- wurtzite GaN, Ca–Fe defect pair (Ca_Ga–Fe_Ga), charge -1, spin 5/2, about Cs symmetry, nucleus: Ga with 4 N at 1.90 to 1.96 Å, 3.21 Å from the atom with the most spin, mean of 2 alike: PBEsol on HSE06 geometries (remark: the isotropic part lacks core polarization) isotropic ⁶⁹Ga hyperfine coupling a 13.5 MHz, axial ⁶⁹Ga hyperfine coupling b (A∥ = a + 2b) 1.85 MHz
- β-Ga2O3, K-on-Ga substitution, charge +2, spin 2, on the Ga site with 4 O at a mean 1.84 Å, about C1 symmetry, nucleus: Ga with 6 O at 1.87 to 2.10 Å, 5.26 Å from the atom with the most spin: HSE06 (remark: a lower, rearranged state exists; the ground state is unsure; the isotropic part lacks core polarization) isotropic ⁶⁹Ga hyperfine coupling a -25.8 MHz, axial ⁶⁹Ga hyperfine coupling b (A∥ = a + 2b) 0.28 MHz
- zinc-blende GaAs in F-43m, Mg on Ga's site next to a vacancy of As, charge +1, spin 1/2, about C3v symmetry, nucleus: Ga with 4 As at 2.46 to 2.48 Å, 3.82 Å from the atom with the most spin, mean of 6 alike: DD-PBE0 on HSE06 geometries (remark: this charge is never the stable one; not fully relaxed; the isotropic part lacks core polarization) isotropic ⁶⁹Ga hyperfine coupling a 34.7 MHz, axial ⁶⁹Ga hyperfine coupling b (A∥ = a + 2b) 1.80 MHz
- zinc-blende GaP in F-43m, Zn on Ga's site next to interstitial H, charge -1, spin 1/2, about Cs symmetry, nucleus: Ga with 4 P at 2.36 Å, 3.89 Å from the atom with the most spin: DD-PBE0 on HSE06 geometries (remark: this charge is never the stable one; the isotropic part lacks core polarization) isotropic ⁶⁹Ga hyperfine coupling a 96.0 MHz, axial ⁶⁹Ga hyperfine coupling b (A∥ = a + 2b) 4.20 MHz